When the (110) face of CoK2Pd2S4 (Fmmm, no. 69) (7.9 Å thin film) is calculated with MACE-MPA-0 (machine-learned potential), the γ_surf is 0.6 J m⁻².
When the (11-20) face of Cl6MnSnTl2 (R-3, no. 148) (14.8 Å thin film) is calculated with r2SCAN+rVV10 (remark: not the ground state; doubtful: it includes the strain energy of another functional's geometry), the γ_surf is 0.2 J m⁻².